First-principles data

SrPdFeAs2 (strontium palladium iron arsenide) (F222, no. 22); PBEsol+DMFT; calculated band gap: 0.0 eV
Pb2H2Cl4 (P21/c, no. 14); HSE06 hybrid DFT; calculated band gap: 1.4 eV
In3AsS3 (Cm, no. 8); MS2; calculated band gap: 0.7 eV
Al2PbZrO6 (aluminum lead zirconium oxide) (R3, no. 146), R3 chemical order, 23% hetero-pairs; HSE06 hybrid DFT; calculated band gap: 4.1 eV
Ta2Na2Se3S (P3m1, no. 156); DFT (PBEsol); calculated band gap: 0.4 eV
B4NP2As (Pmm2, no. 25), at 2 GPa; HSE06+D3(BJ); calculated band gap: 0.0 eV
BeHgCuSe3 (Imm2), on the lattice of BeHgCuS3; HSE06 hybrid DFT; calculated band gap: 0.0 eV
Co6Fe3Al2In intermetallic (Immm, no. 71), uniaxial [100] strain of -1.5%; HSE06 hybrid DFT; calculated band gap: 0.0 eV